orthorhombic ordered ZrTe0.5S0.5 [Pmc21] | optB86b-vdW (remark: doubtful: the cell and its end members may not have kept one structure) | mixing energy relative to ZrTe and ZrS in the Pnma structure: 150.2 meV/atom